F_i in an a-HfO2 stack with TiN(001) electrodes on both sides, 1.7 angstrom from the electrode's outer atomic plane at interface no. 1, 8.6×10¹³ per square centimetre / r2SCAN (remark: one site in one model) / number of Bader electrons that the electrode gains from the defect -0.46 / length of the F atom's shortest bond, to Ti 2.03 Å / Bader charge of the F atom -0.79 e
V_O in a TaN(001)/m-HfO2(001)/TaN(001) stack, distance to the outermost electrode plane 6.2 Å, interface 2, in HfO2 (monoclinic), coordination 3 Hf, sheet density 7.5×10¹³ cm⁻² / LAK (remark: one site in one model; unstable Bader basins) / number of Bader electrons that the electrode gains from the defect 0.00
O vacancy in an Mo(110)/amorphous Al2O3/Mo(110) stack with 6.2 more O per nm², in the a-Al2O3 dielectric, 9.6 Å from the terminating plane of the electrode at interface 2, first shell of 3 Al, density per area 8.9×10¹³ cm⁻² / r2SCAN (remark: one site in one model; unstable Bader basins) / number of Bader electrons that the electrode gains from the defect -0.05
an O vacancy in a stack of amorphous SiO2 between Mo(110) electrodes with 1.8 more O per nm², 3.6 Å from the electrode's outer plane at interface 1, in the amorphous SiO2, at a site bonded to 2 Si, 8.9×10¹³ per cm² / r2SCAN (remark: one site in one model) / number of Bader electrons that the electrode gains from the defect 0.00 / shortest distance across the vacancy, Si-Si 2.59 Å
an O vacancy in a stack of amorphous HfO2 between Ru(0001) electrodes, 3.3 Å from the electrode's outer plane at interface 1, in the amorphous HfO2, at a site bonded to 3 Hf, 10.5×10¹³ per cm² / HSE06 (remark: one site in one model; run without spin) / number of Bader electrons that the electrode gains from the defect 0.75
substitutional H on the O site in a W(110)/monoclinic HfO2(010)/W(110) stack with 5.6 excess O atoms per nm², interface #1, 1.8 Å from the electrode's outermost atomic layer, first shell of 2 Hf and 2 W, 9.4×10¹³/cm² / r2SCAN (remark: one site in one model) / number of Bader electrons that the electrode gains from the defect 0.78 / length of the H atom's shortest bond, to W 1.87 Å / Bader charge of the H atom -0.59 e
interstitial N in a stack of monoclinic HfO2(010) sandwiched between Mo(110) electrodes, 1.4 angstrom from the electrode's outer atomic plane at interface no. 1, 9.4×10¹³ per square centimetre / PBEsol (remark: one site in one model) / number of Bader electrons that the electrode gains from the defect -1.15 / Bader charge of the N atom -1.56 e
B_i in the Ru(0001)-electrode/amorphous SiO2/Ru(0001)-electrode stack with 1.1 nm⁻² of excess O, 1.4 angstrom from the electrode's outer atomic plane at interface no. 1, 10.5×10¹³ per square centimetre / HSE06 (remark: one site in one model; run without spin) / number of Bader electrons that the electrode gains from the defect 0.60 / Bader charge of the B atom 0.88 e
F interstitial in an Ru(0001)/amorphous Al2O3/Ru(0001) stack, 2.2 angstrom from the electrode's outer atomic plane at interface no. 1, 10.5×10¹³ per square centimetre / LAK (remark: one site in one model) / number of Bader electrons that the electrode gains from the defect -0.65 / Bader charge of the F atom -0.87 e
O_i in an a-HfO2 stack with Ti3AlC(001) electrodes on both sides, 1.2 angstrom from the electrode's outer atomic plane at interface no. 1, 7.2×10¹³ per square centimetre / LAK (remark: one site in one model) / number of Bader electrons that the electrode gains from the defect -1.10 / Bader charge of the O atom -1.51 e
an O vacancy in a stack of amorphous Al2O3 between W(110) electrodes, 3.7 Å from the electrode's outer plane at interface 1, in the amorphous Al2O3, at a site bonded to 3 Al, 8.8×10¹³ per cm² / HSE06 (remark: one site in one model; unstable Bader basins) / number of Bader electrons that the electrode gains from the defect -0.04
H_i in an a-Ta2O5 stack with TiN(001) electrodes on both sides, 1.1 angstrom from the electrode's outer atomic plane at interface no. 1, 8.6×10¹³ per square centimetre / HSE06 (remark: one site in one model) / number of Bader electrons that the electrode gains from the defect 0.34 / Bader charge of the H atom 0.42 e
F_O substitutional defect in an Pt(111)/amorphous SiO2/Pt(111) metal-insulator-metal stack, interface #1, 2.2 Å from the electrode's outermost atomic layer, first shell of 2 Pt and 1 Si, 9.9×10¹³/cm² / LAK (remark: one site in one model; run without spin) / number of Bader electrons that the electrode gains from the defect 0.45 / Bader charge of the F atom -0.90 e
interstitial H in a stack of amorphous HfO2 and amorphous SiO2 between TiN(001) electrodes with 1.7 more O per nm², 10.4 Å from the electrode's outer plane at interface 2 (with the amorphous SiO2) and 0.5 Å from the boundary between the oxides, in the amorphous SiO2, 8.6×10¹³ per cm² / HSE06 (remark: one site in one model) / number of Bader electrons that the electrode gains from the defect -0.51 / length of the H atom's shortest bond, to Si 1.47 Å / Bader charge of the H atom -0.71 e
an O vacancy in a stack of amorphous Al2O3 between TiN(001) electrodes, 2.0 Å from the electrode's outer plane at interface 2, at a site bonded to 2 Al + 1 Ti, 8.6×10¹³ per cm² / r2SCAN (remark: one site in one model) / number of Bader electrons that the electrode gains from the defect 0.41 / shortest distance across the vacancy, Al-Ti 2.83 Å
interstitial O in a stack of amorphous SiO2 between W(110) electrodes with 1.8 more O per nm², 2.0 Å from the electrode's outer plane at interface 2, 8.8×10¹³ per cm² / LAK (remark: one site in one model) / number of Bader electrons that the electrode gains from the defect -0.26 / Bader charge of the O atom -1.49 e
V_O defect in a stack of a-SiO2 sandwiched between TaN(001) electrodes, with added O at an areal density of 4.0 nm⁻², interface #1, 2.2 Å from the electrode's outermost atomic layer, first shell of 1 Si and 1 Ta, 8.0×10¹³/cm² / r2SCAN (remark: one site in one model) / number of Bader electrons that the electrode gains from the defect 0.28 / shortest distance across the vacancy, Si-Ta 3.36 Å
an O vacancy in a stack of orthorhombic Hf0.5Zr0.5O2 between TiN(111) electrodes with 5.6 more O per nm², 1.5 Å from the electrode's outer plane at interface 1, at a site bonded to 2 Hf + 3 Ti, 6.3×10¹³ per cm² / LAK (remark: one site in one model; the defect moves or rebonds away from this site) / number of Bader electrons that the electrode gains from the defect 1.48
O interstitial in an Pt(111)/amorphous ZrO2/Pt(111) stack, 1.1 angstrom from the electrode's outer atomic plane at interface no. 1, 9.9×10¹³ per square centimetre / LAK (remark: one site in one model; run without spin) / number of Bader electrons that the electrode gains from the defect -1.02 / Bader charge of the O atom -1.05 e
interstitial O in a stack of amorphous HfO2 between Pt(111) electrodes, 1.7 Å from the electrode's outer plane at interface 1, 9.9×10¹³ per cm² / PBEsol (remark: one site in one model; the defect moves or rebonds away from this site) / number of Bader electrons that the electrode gains from the defect -0.85 / Bader charge of the O atom -1.13 e
interstitial O in a stack of orthorhombic Hf0.5Zr0.5O2 between W(001) electrodes, 1.6 Å from the electrode's outer plane at interface 2, 7.5×10¹³ per cm² / LAK (remark: one site in one model) / number of Bader electrons that the electrode gains from the defect -0.99 / Bader charge of the O atom -1.34 e
O_i in a TaN(001)/a-Al2O3/TaN(001) stack with 4.8 extra O atoms/nm², 1.7 angstrom from the electrode's outer atomic plane at interface no. 1, 8.0×10¹³ per square centimetre / LAK (remark: one site in one model) / number of Bader electrons that the electrode gains from the defect -1.05 / Bader charge of the O atom -1.37 e
V_O defect in a stack of a-ZrO2 sandwiched between TiN(001) electrodes, with added O at an areal density of 5.2 nm⁻², interface #2, 2.0 Å from the electrode's outermost atomic layer, first shell of 1 Ti and 2 Zr, 8.6×10¹³/cm² / PBEsol (remark: one site in one model; the defect moves or rebonds away from this site; includes another atom's leaving its site) / number of Bader electrons that the electrode gains from the defect 0.96
interstitial H in a stack of amorphous SiO2 between TiN(001) electrodes with 1.7 more O per nm², 2.0 Å from the electrode's outer plane at interface 1, 8.6×10¹³ per cm² / PBEsol (remark: one site in one model) / number of Bader electrons that the electrode gains from the defect -0.63 / Bader charge of the H atom -0.63 e